{"compound": "W on Ga's site with added H near the interface of amorphous Al2O3 on β-Ga2O3(-201)", "system": "0.3 Å into the β-Ga2O3 from interface 1", "method": "hybrid DFT (HSE06)", "remark": "one site in one model; the passivant doesn't stay bonded at the defect; this method missed its lab check", "isotropic 183W hyperfine parameter at the most spin-polarized atom in charge state +3 [MHz]": 26.8}
{"compound": "W on Ga's site with added H near the interface of amorphous SiO2 on β-Ga2O3(-201)", "system": "2.6 Å into the β-Ga2O3 from interface 1", "method": "hybrid DFT (HSE06)", "remark": "one site in one model; its depth differs with its charge; this method missed its lab check", "isotropic 183W hyperfine parameter at the most spin-polarized atom in charge state +1 [MHz]": -121.4}
{"compound": "W_Hf near the a-HfO₂/monolayer WSe₂ interface", "system": "5.9 Å into the amorphous HfO2 from interface 1, at a site bonded to 7 O", "method": "HSE06+D3(BJ)", "remark": "one site in one model; this method missed its lab check", "isotropic 183W hyperfine parameter at the most spin-polarized atom in charge state 0 [MHz]": -130.9}